With PBEsol, we obtain for MgLi2SnSe4 (I-4) an orientationally averaged effective hole mass (harmonic average) of 0.508 m_e.
With r2SCAN, we obtain for Cs2NiIClBr2 (Pm) (on the lattice of Cs2PtIClBr2) a VRH shear modulus G of 5.59 GPa, a Young's modulus (Voigt–Reuss–Hill average) of 13.85 GPa, a Poisson's ratio (Voigt–Reuss–Hill average) of 0.240, a speed of sound (longitudinal, polycrystalline) of 2.130 km/s and an aggregate shear-wave velocity VS of 1.246 km/s.
With HSE06, we obtain for PtAg3 (P63/mmc) (P63/mmc symmetry prior to optimization) a calculated bandgap of 0.0 eV.
Calculations on Ru2NiAl3 (P4/mmm) with AM05 yield an average volume per atom of 13 Å3/atom.
Calculations on double perovskite Ba2NiMoO6 (Fm-3m) with HSE06 yield a ΔEf of -2.4 eV per atom.
With PBEsol, we obtain for Cs2PbF6 (Fm-3m) (in the Cs2SnF6 lattice) a total (electronic + ionic) dielectric constant of 7.
Calculations on Zr2NbNi4Si4 (Imm2) with MACE-MPA-0 (machine-learned potential) yield a VRH shear modulus G of 106.6 GPa, a Young's modulus (Voigt–Reuss–Hill average) of 265.7 GPa, a Poisson's ratio (Voigt–Reuss–Hill average) of 0.246, a speed of sound (longitudinal, polycrystalline) of 6.863 km/s, an aggregate shear-wave velocity VS of 3.985 km/s and a Debye temperature derived from elastic moduli of 546.3 K.
Calculations on ordered TaW0.5Mo0.5N2 (P3m1) with PET-OMAD-S (machine-learned potential) yield a VRH shear modulus G of 222.8 GPa, a Young's modulus (Voigt–Reuss–Hill average) of 548.1 GPa, an elastic modulus C11 of 595.1 GPa, an elastic modulus C12 of 196.9 GPa, an elastic modulus C13 of 186.4 GPa and an elastic modulus C33 of 720.0 GPa.
With optB88-vdW, we obtain for C8H10N2 (P21/c) (at 8 GPa) (remark: doubtful) an effective mass of electrons of 1.36 m_e.
Calculations on Dy2Pt5Si2 (P4/mmm) with PBEsol yield an average volume per atom of 17 Å3/atom.
Calculations on Ga6As5Sb (P3m1) with MACE-MPA-0+D3(BJ) (machine-learned potential) yield a bulk modulus B0 of 68 GPa.
With rSCAN, we obtain for Ba3HfMn2O9 (P3m1) (remark: doubtful: it includes the strain energy of another functional's geometry) a ΔEf of -2.9 eV per atom.